Simulation summary

Calculations on substitutional indium on the palladium site in BaLa₂PdO₅ (space group No. 127) (1/4 substitution) with SCAN+rVV10 yield a net spin magnetic moment per cell of 1 μ_B and a maximum spin magnetic moment on a single atom of 0.693 μ_B.
With r²SCAN, we obtain for substitutional hydrogen on the oxygen site (4-fold site) in Ba₂BiTaO₆ (space group No. 12) (1/18 substitution) a net spin magnetic moment per cell of 1 μ_B and a maximum spin magnetic moment on a single atom of 0.177 μ_B.
Calculations on substitutional arsenic on the sulfur site (site 3 of 3) in ordered SnS₁.₅Se₀.₅ (space group No. 8) (5.56% As doping) with LDA (remark: doubtful: the moment doesn't fit the electron count, so bands are partly filled on this k-mesh) yield a net spin magnetic moment per cell of 0.555 μ_B and a maximum spin magnetic moment on a single atom of 0.217 μ_B.
With r2SCAN+D4, we obtain for a neutral indium vacancy defect in InGaAl₂P₄ (space group No. 115) (cell size N_atoms = 32) (remark: doubtful: the moment doesn't fit the electron count, so bands are partly filled on this k-mesh) a net spin magnetic moment per cell of 2 μ_B and a maximum spin magnetic moment on a single atom of 0.260 μ_B.
With HSE06, we obtain for a neutral yttrium vacancy defect (14-fold site) in YO (space group No. 166) (cell size N_atoms = 28) a net spin magnetic moment per cell of 1 μ_B and a maximum spin magnetic moment on a single atom of 0.073 μ_B.
Calculations on a neutral arsenic vacancy defect in CaAsN (space group No. 11) (cell size N_atoms = 48) with LDA (remark: doubtful) yield a net spin magnetic moment per cell of 0.207 μ_B and a maximum spin magnetic moment on a single atom of 0.034 μ_B.
With r2SCAN+D3(BJ), we obtain for a neutral cesium vacancy defect (10-fold site) in Cs₃GeF₇ (space group No. 127) (cell size N_atoms = 44) a net spin magnetic moment per cell of 1 μ_B and a maximum spin magnetic moment on a single atom of 0.295 μ_B.
With r2SCAN+D4, we obtain for a neutral P vacancy (site 2 of 3) in Ga5AlP3Sb3 (space group Pmm2) (24-atom cell) (remark: doubtful) a net spin magnetic moment per cell of 0.500 μ_B and a maximum spin magnetic moment on a single atom of 0.057 μ_B.
Calculations on a neutral nitrogen vacancy defect (site 1 of 6) in InAl₂B₃N₆ (space group No. 8) (cell size N_atoms = 36) with r²SCAN yield a net spin magnetic moment per cell of 1 μ_B and a maximum spin magnetic moment on a single atom of 0.101 μ_B.
Calculations on a neutral germanium vacancy defect (site 7 of 10) in Ge₅Si₂ (space group No. 8) (cell size N_atoms = 42) with r2SCAN+rVV10 (remark: doubtful: the moment doesn't fit the electron count, so bands are partly filled on this k-mesh) yield a net spin magnetic moment per cell of 1 μ_B and a maximum spin magnetic moment on a single atom of 0.163 μ_B.
With r2SCAN+D3(BJ), we obtain for Sb substituting for Te in Na5CuO2Te (space group P4/mmm) (1 in 4) a net spin magnetic moment per cell of 1 μ_B and a maximum spin magnetic moment on a single atom of 0.438 μ_B.
With r2SCAN+rVV10, we obtain for substitutional tantalum on the magnesium site in MgSiO₃ post-perovskite (1/12 substitution) a net spin magnetic moment per cell of 1 μ_B and a maximum spin magnetic moment on a single atom of 0.429 μ_B.